First-principles data

| formula | symmetry | case | method | cell length a [angstrom] | c-axis lattice parameter [angstrom] | average distance from the dopant site to its 6 nearest neighbors [angstrom] | volume change per atom [%] |
|---|---|---|---|---|---|---|---|
| PdTe2 | P-3m1 | Cu substituting for Pd, 1 in 9 | r2SCAN meta-GGA | 4.063 | 5.216 | 2.719 | -0.445 |